{"formula": "Si2Te3", "sg": "P-31m", "xc": "r2SCAN+rVV10", "avg. Im ε_inter for λ from 800 to 2500 nm": 4.6}
{"formula": "Pt2ScSi2", "sg": "C2/m", "xc": "r2SCAN", "avg. Im ε_inter for λ from 800 to 2500 nm": 27}
{"formula": "Ga4La3Pt7", "sg": "C2/m", "xc": "r2SCAN", "avg. Im ε_inter for λ from 800 to 2500 nm": 38}
{"formula": "Pt2Zr", "sg": "Pnma", "xc": "r2SCAN", "avg. Im ε_inter for λ from 800 to 2500 nm": 36}
{"formula": "Al3CuHfRh2Zr2", "sg": "Amm2", "xc": "r2SCAN", "avg. Im ε_inter for λ from 800 to 2500 nm": 35}
{"formula": "HfNi2Sn2", "sg": "P4/nmm", "xc": "r2SCAN", "avg. Im ε_inter for λ from 800 to 2500 nm": 30}
{"formula": "GaNb4Sb2", "sg": "I4/mcm", "xc": "r2SCAN", "avg. Im ε_inter for λ from 800 to 2500 nm": 32}
{"formula": "Pd2Pt8Ga", "sg": "C2/m", "xc": "r2SCAN", "avg. Im ε_inter for λ from 800 to 2500 nm": 83}
{"formula": "SrCa3Sn12", "sg": "P4/mmm", "xc": "r2SCAN", "avg. Im ε_inter for λ from 800 to 2500 nm": 92}
{"formula": "LaNiRhSi2", "sg": "P4/nmm", "xc": "r2SCAN", "avg. Im ε_inter for λ from 800 to 2500 nm": 35}
{"formula": "La2PtSn3", "sg": "Pmm2", "xc": "r2SCAN", "avg. Im ε_inter for λ from 800 to 2500 nm": 32}
{"formula": "AsRuZr", "sg": "Pnma", "xc": "r2SCAN", "avg. Im ε_inter for λ from 800 to 2500 nm": 22}
{"formula": "Al2CaPt7Sr2", "sg": "R-3m", "xc": "r2SCAN", "avg. Im ε_inter for λ from 800 to 2500 nm": 46}
{"formula": "Sc8CP3Se3", "sg": "R-3m", "xc": "r2SCAN", "avg. Im ε_inter for λ from 800 to 2500 nm": 7.6}
{"formula": "Al12Co4Y3", "sg": "P63/mmc", "xc": "r2SCAN", "avg. Im ε_inter for λ from 800 to 2500 nm": 27}
{"formula": "Au3Pd4Sn2", "sg": "C2/m", "xc": "r2SCAN", "avg. Im ε_inter for λ from 800 to 2500 nm": 31}
{"formula": "InMoRh2", "sg": "P4/mmm", "xc": "r2SCAN", "avg. Im ε_inter for λ from 800 to 2500 nm": 42}
{"formula": "SrCaIr2", "sg": "Amm2", "xc": "r2SCAN", "avg. Im ε_inter for λ from 800 to 2500 nm": 12}
{"formula": "Au2Cu3", "sg": "C2/m", "xc": "r2SCAN", "avg. Im ε_inter for λ from 800 to 2500 nm": 19}
{"formula": "CoMnTaTi", "sg": "P4mm", "xc": "r2SCAN", "avg. Im ε_inter for λ from 800 to 2500 nm": 18}
{"formula": "AuNiPdPt", "sg": "P4mm", "xc": "r2SCAN", "avg. Im ε_inter for λ from 800 to 2500 nm": 46}
{"formula": "Pt5AlSb", "sg": "P4/mmm", "xc": "r2SCAN", "avg. Im ε_inter for λ from 800 to 2500 nm": 47}
{"formula": "CoNi", "sg": "P-6m2", "xc": "r2SCAN", "avg. Im ε_inter for λ from 800 to 2500 nm": 32}
{"formula": "LaSn", "sg": "Cmcm", "xc": "r2SCAN", "avg. Im ε_inter for λ from 800 to 2500 nm": 17}
{"formula": "B6Dy2Ru", "sg": "Pbam", "xc": "r2SCAN", "avg. Im ε_inter for λ from 800 to 2500 nm": 12}
{"formula": "Cu4GeLaP2", "sg": "P4/nmm", "xc": "r2SCAN", "avg. Im ε_inter for λ from 800 to 2500 nm": 21}
{"formula": "AlRh4Ti2Y", "sg": "R-3m", "xc": "r2SCAN", "avg. Im ε_inter for λ from 800 to 2500 nm": 32}
{"formula": "GaZr4Se8", "sg": "R-3m", "xc": "r2SCAN+rVV10", "avg. Im ε_inter for λ from 800 to 2500 nm": 3.2}
{"formula": "AlNi2Si", "sg": "P63/mmc", "xc": "r2SCAN", "avg. Im ε_inter for λ from 800 to 2500 nm": 10}
{"formula": "Cu4IrZn", "sg": "Cmmm", "xc": "r2SCAN", "avg. Im ε_inter for λ from 800 to 2500 nm": 34}
{"formula": "HfCoNiPt", "sg": "Pmmm", "xc": "r2SCAN", "avg. Im ε_inter for λ from 800 to 2500 nm": 22}
{"formula": "Br3CsHg", "sg": "Pm-3m", "xc": "r2SCAN+rVV10", "avg. Im ε_inter for λ from 800 to 2500 nm": 0.71}